Computed values

* amorphous Si3N4 surface with 4.3 NH2 nm⁻² and 4.3 NH nm⁻², inhibitor layer of acetic acid (bound by AcOH + NH2* → C2H3O2* + NH3), 1.16 nm² cell: ωB97M-V//r2SCAN+rVV10 (remark: r2SCAN+rVV10 missed its lab check on layers' densities and losses; one patch of a glass that a learned potential made; the slab has a lower form) reaction energy per added molecule from 0 to 0.9 per nm² -0.77 eV, reaction energy per added molecule from 0.9 to 1.7 per nm² -0.63 eV, reaction energy per added molecule from 1.7 to 2.6 per nm² -0.52 eV, reaction energy per added molecule from 2.6 to 3.4 per nm² -0.52 eV, reaction energy per added molecule from 3.4 to 4.3 per nm² -0.50 eV
* bare Cu(111) versus methylated amorphous SiO2 (a model of SiOCH), with 2.8 Si-CH3 and 1.4 OH per nm², initial uptake of RuO4 after the inhibitor acetic acid (100 Pa; a full layer wherever it stays), precursor at 10 Pa: transition-state theory on optB88-vdW//r2SCAN+rVV10 (no better than guessing on published processes) (remark: r2SCAN+rVV10 missed its lab check on sticking probabilities; first steps on ideal surfaces, not a film's selectivity; one patch of a glass that a learned potential made; the limits are for a further step that takes 1 s or no time; the slab may have a lower form; this approach missed its lab check on selectivity; uptake on Cu(111) is rough; uptake on SiOCH may be too low) lower bound on the orders of magnitude by which uptake is faster on Cu(111) than on SiOCH at 150 °C 4.2, lower bound on the orders of magnitude by which uptake is faster on Cu(111) than on SiOCH at 250 °C 1.6, lower bound on the orders of magnitude by which uptake is faster on Cu(111) than on SiOCH at 350 °C -1.4, upper bound of log_10(r_Cu(111)/r_SiOCH), r = uptake rate, at 150 °C 11.1, upper bound of log_10(r_Cu(111)/r_SiOCH), r = uptake rate, at 250 °C 10.2, upper bound of log_10(r_Cu(111)/r_SiOCH), r = uptake rate, at 350 °C 10.8